First-principles data

compound, case, theory, result
H-covered Si(001)-2×1, "reaction SiHCl3(g) + H* → SiHCl2* + HCl(g) (exchange with a surface group; the two bonds swap partners) at a surface Si atom, 2.36 nm² cell", r2SCAN+rVV10, "ZPE correction to the activation barrier, relative to the adsorbed state -0.08 eV; change in the transition-state energy on including ZPE, versus separated reactants -0.06 eV; ΔZPE_ads before reaction 0.01 eV; zero-point energy correction to the reaction energy from the separated reactants to the separated products -0.05 eV"
α-cristobalite SiO2(101) surface with 4.9 single silanols/nm², "etch step (*O)2SiF2 + CHF3(g) → (*O)SiF3 + *OCHF2 (CHF3 breaking the Si-O back bond; once the site has reacted with 1 HF), supercell cross-section 1.63 nm²", r2SCAN+rVV10, zero-point energy correction to the barrier relative to the adsorbed reactant -0.05 eV; transition-state ZPVE relative to that of the separated reactants -0.03 eV; ZPE correction to E_ads (before reaction) 0.02 eV; ΔE_ZPE for forming the product from the separated reactants 0.05 eV